DFT results

clean (110)-oriented RuAl surface, surface Ru atom (bonded to 6 Al and 4 Ru, and to S of the adsorbate; 0.1 Å above the adsorbate-free surface's top heavy atom; one of 2 alike) beside intact adsorbed MeSH, adsorbed at a surface density of 1.00 × 10¹⁴ per cm² / PBEsol ΔSCF on r²SCAN+rVV10 geometries (remark: its lab check passed, but had no case like this; its calibration, in a metal, may not carry over; at best metastable, as a reacted form is lower) / core-level Ru 3d5/2 binding energy (from the Fermi level, calibrated to one measured line) 278.88 eV